## C (space group Fd-3m), Er on C's site, charge -1, no free-carrier scattering, 1e20 defects/cm³
r²SCAN + T-matrix and Boltzmann transport results
remark: this method missed its lab check on dopants that give free carriers
lattice thermal conductivity κL at 300 K in the mass-only approximation for defect scattering: 500 W/(m K)
κ_lat at 300 K with the defect modeled as a pure force-constant perturbation: 480 W/(m K)

## c-Si
r²SCAN + Boltzmann transport (3- and 4-phonon and isotope scattering) results
remark: only informally compared with measurements
lattice thermal conductivity (T = 300 K, boundary mean free path Λb = 20 nm): 17.9 W/(m K)
lattice thermal conductivity (T = 300 K, boundary mean free path Λb = 100 nm): 46.1 W/(m K)
lattice thermal conductivity (T = 300 K, boundary mean free path Λb = 1000 nm): 94.9 W/(m K)